Computed values

We ran r2SCAN+rVV10 on a surface Si atom (bonded to 4 Co and 2 Si, and to N of the adsorbate; 1.3 Å below the adsorbate-free surface's top heavy atom) beside reacted NF3 (split into N (on Co and Si) and 3 × F (on Si)) on bare CoSi2(111), ending in a Si-Co-Si trilayer (coverage 0.91 per nm²) (remark: other products may be lower) and found that its length of the shortest silicon–cobalt bond is 2.17 angstrom, its longest Si-Co bond distance is 2.31 angstrom, its bond distance R(Si–Si) is 2.54 angstrom and its length of the Si-N bond to the adsorbed species is 1.78 angstrom.